Calculated properties

compound & symmetry & system & method & remark & defect formation energy at mid-gap [eV] & ground-state defect charge for E$_F$ − E$_V$ = E$_g$/2 [e] \\
\hline
wurtzite AlN & - & $\mathrm{P_{N}}$, using elemental reference phases for the atomic chemical potentials & r2SCAN with HSE06 band edges & not checked against measurements & 4.54 & 0.00 \\
ordered In$_{0.125}$Al$_{0.875}$N & Cm & $\mathrm{Zn_{i}}$, ordered structure, atoms exchanged with the bulk elements & rev-vdW-DF2 with HSE06 band edges & a lower state may be missing; not checked against measurements & 4.37 & 2 \\